Calculated properties

At the PBEsol ΔSCF on r²SCAN+rVV10 geometries level, a surface Ga atom (bonded to 5 O and F; 2.9 Å below the adsorbate-free surface's top heavy atom) beside reacted SiMe3Cl (split into C3H9Si (on F) and Cl (on Ga)) on fluorinated β-Ga₂O₃(010), 2.9/nm² terminal F and 8.7/nm² bridging F (adsorbed at a surface density of 0.73 × 10¹⁴ per cm²) (remark: its lab check passed, but had no case like this; the surface is metastable, as it has a lower form; other products may be lower) shows an EB(Ga 2p3/2) − EB(substrate Ga 2p3/2) of 0.00 eV.

At the PBEsol ΔSCF on r²SCAN+rVV10 geometries level, a surface Ga atom (bonded to 3 N, and to I of the adsorbate; 0.2 Å below the adsorbate-free surface's top heavy atom; one of 2 alike) beside intact adsorbed SiH2I2 on clean GaN(101̄0) slab (adsorbed at a surface density of 1.01 × 10¹⁴ per cm²) (remark: its lab check passed, but had no case like this; at best metastable, as a reacted form is lower) shows an EB(Ga 2p3/2) − EB(substrate Ga 2p3/2) of 0.49 eV.